Simulation summary

In2PSb [R3m], Sn_{Sb}, 1 of 7 replaced by r2SCAN+SOC → density of states within about 0.4 eV of the Fermi level 0.137 states/eV per atom
C3GeSi4 [P-43m], V_{Si}⁰, 32 atoms/cell by DFT-PBE (remark: doubtful) → density of states within about 0.4 eV of the Fermi level 0.137 states/eV per atom
fcc elemental silver by PBE+D3(BJ) → density of states within about 0.4 eV of the Fermi level 0.279 states/eV per atom, Drude plasma energy (mean over directions) 9.197 eV, resistivity times mean free path, ρλ (mean over directions) 8.394 10⁻¹⁶ Ω m² [observed: plasma energy = 9.2 eV (Drude fit with constant interband permittivity)]
C4Nb3Ta [Pm-3m] by DFT-PBE → density of states within about 0.4 eV of the Fermi level 0.362 states/eV per atom
GeSi [C2/c], V_{Ge}⁰, 32 atoms/cell by DFT-r2SCAN → density of states within about 0.4 eV of the Fermi level 0.179 states/eV per atom
FeS, Au substituting for Fe in a sheet, 25% Au by DFT (LDA) → density of states within about 0.4 eV of the Fermi level 0.737 states/eV per atom
Ga2Li3 [R-3m], Sn_{Ga}, 1 of 14 replaced by DFT-PBEsol → density of states within about 0.4 eV of the Fermi level 0.173 states/eV per atom
hcp Al [P63/mmc], (10-10) surface, 4.9 Å film by DFT-PBE → density of states within about 0.4 eV of the Fermi level 0.489 states/eV per atom